Simulation summary

## Ba2Fe2OS2F2 [I4/mmm, #139]
r²SCAN results
298 K rms displacement ⟨u_c²⟩^(1/2) of sulfur atoms: 0.089 angstrom
root mean square atomic displacement (S, ⊥ c, 298 K): 0.093 angstrom
298 K rms displacement ⟨u_c²⟩^(1/2) of fluorine atoms: 0.110 angstrom
root mean square atomic displacement (F, ⊥ c, 298 K): 0.102 angstrom

## ordered W0.75Mo0.25Te1.5Se0.5 [P-6m2, #187], for T = 300 K
r²SCAN+rVV10 results
median mean free path (MFP) of heat-conducting phonons: 130 nm
median vg of heat-carrying phonons: 2.2 km s⁻¹
median lifetime of the phonons responsible for heat conduction: 50 ps